BEEF-vdW gives MnCu3In4 (space group I4/mmm) (remark: doubtful: the cell and its end members may not have kept one structure) an energy of mixing ΔE_mix (reference states: MnIn and CuIn, both in space group P4/mmm) of -23.29 meV atom⁻¹.